First-principles data

MgRuO₄ (Pnc2, #30), (100) slab, top layer Mg, then O
functional: DFT-r2SCAN
work function: 3.82 eV

Hf₃Zn₃N (Fd3̄m, #227), (110) slab, top layer Zn, then 2 Hf
functional: DFT-r2SCAN
work function: 3.77 eV

hexagonal Laves phase HfFe₂, (101̄1) slab, top layer HfFe, then Fe
functional: DFT-r2SCAN
work function: 3.92 eV

Sr₈Rh₅ (Pm3̄m, #221), (100) slab, top layer 4 Sr, then 3 Rh
functional: DFT-r2SCAN
work function: 2.74 eV

Sr5Mo2N7 (P-1), (001) surface, ending in Mo over N
functional: DFT-r2SCAN
work function: 3.24 eV

YGa₂ (P6/mmm, #191), (0001) slab, top layer Y, then 2 Ga
functional: DFT-r2SCAN
work function: 3.62 eV

Cu₂ZnSnTeSe₃ (Cm, #8), (201̄) slab, top layer Sn, then ZnSe₂
functional: r2SCAN+rVV10
work function: 5.20 eV

A15 Mo₃Pt, (100) slab, top layer half a layer of Mo, then Mo₂Pt
functional: DFT-r2SCAN
work function: 4.46 eV

Ba₃Ga₂Al₃ (P6₃/mmc, #194), (101̄1) slab, top layer half a layer of Ba, then Ba and Al
functional: DFT-r2SCAN
work function: 2.30 eV

HoCuPb (P6₃mc, #186), (0001) slab, top layer Cu, then Pb
functional: DFT-r2SCAN
work function: 4.78 eV

NpSi (Cmcm), (021) surface, ending in Np over Si
functional: DFT-r2SCAN
work function: 2.66 eV

SbTeSe₃ (P2₁/m, #11), (001) slab, top layer half a layer of Se, then Se and Sb
functional: r2SCAN+rVV10
work function: 5.04 eV